r2SCAN + SOC predicts that monoclinic AuRh(SO4)2 (space group C2/m, monoclinic) has a spin-splitting energy ΔE (VB) of 0.00 meV, a valence-band spin-splitting coefficient α of 0.00 eV Å, a CB spin splitting of 0.00 meV and a spin-splitting strength α in the conduction band of 0.00 eV Å.

r2SCAN + SOC predicts that orthorhombic PtHI (space group Ama2, orthorhombic) has a spin-splitting energy ΔE (VB) of 340 meV and a CB spin splitting of 210 meV.

r2SCAN + SOC predicts that hexagonal Ca4Cu3Zn2P5 (space group P63/mmc, hexagonal) has a spin-splitting energy ΔE (VB) of 0.00 meV, a valence-band spin-splitting coefficient α of 0.00 eV Å, a CB spin splitting of 0.00 meV and a spin-splitting strength α in the conduction band of 0.00 eV Å.

r2SCAN + SOC gives monoclinic C2H8BrN (space group C2/c, monoclinic) a spin-splitting energy ΔE (VB) of 0.00 meV, a valence-band spin-splitting coefficient α of 0.00 eV Å, a CB spin splitting of 0.00 meV and a spin-splitting strength α in the conduction band of 0.00 eV Å.

r2SCAN + SOC predicts that cubic Tl2TeCl6 (space group Fm-3m, cubic) has a spin-splitting energy ΔE (VB) of 0.00 meV, a valence-band spin-splitting coefficient α of 0.00 eV Å, a CB spin splitting of 0.00 meV and a spin-splitting strength α in the conduction band of 0.00 eV Å.

r2SCAN + SOC predicts that Rb2AuNpO6 (space group I4/mmm) has a spin-splitting energy ΔE (VB) of 0.00 meV, a valence-band spin-splitting coefficient α of 0.00 eV Å, a CB spin splitting of 0.00 meV and a spin-splitting strength α in the conduction band of 0.00 eV Å.

r2SCAN + SOC gives rhombohedral MoBr6 (space group R-3, rhombohedral) a spin-splitting energy ΔE (VB) of 0.00 meV, a valence-band spin-splitting coefficient α of 0.00 eV Å, a CB spin splitting of 0.00 meV and a spin-splitting strength α in the conduction band of 0.00 eV Å.

r2SCAN + SOC gives monoclinic Ac2CuP2O (space group C2/m, monoclinic) a spin-splitting energy ΔE (VB) of 0.00 meV, a valence-band spin-splitting coefficient α of 0.00 eV Å, a CB spin splitting of 0.00 meV and a spin-splitting strength α in the conduction band of 0.00 eV Å.

r2SCAN + SOC gives wollastonite-type CaGeO3 a spin-splitting energy ΔE (VB) of 0.00 meV, a valence-band spin-splitting coefficient α of 0.00 eV Å, a CB spin splitting of 0.00 meV and a spin-splitting strength α in the conduction band of 0.00 eV Å.

r2SCAN + SOC predicts that rhombohedral ScCl3 (space group R-3, rhombohedral) has a spin-splitting energy ΔE (VB) of 0.00 meV, a valence-band spin-splitting coefficient α of 0.00 eV Å, a CB spin splitting of 0.00 meV and a spin-splitting strength α in the conduction band of 0.00 eV Å.

r2SCAN + SOC predicts that tetragonal K5AgI4 (space group I4/mmm, tetragonal) has a spin-splitting energy ΔE (VB) of 0.00 meV, a valence-band spin-splitting coefficient α of 0.00 eV Å, a CB spin splitting of 0.00 meV and a spin-splitting strength α in the conduction band of 0.00 eV Å.

r2SCAN + SOC gives orthorhombic Cs2TiO3 (space group Cmcm, orthorhombic) a spin-splitting energy ΔE (VB) of 0.00 meV, a valence-band spin-splitting coefficient α of 0.00 eV Å, a CB spin splitting of 0.00 meV and a spin-splitting strength α in the conduction band of 0.00 eV Å.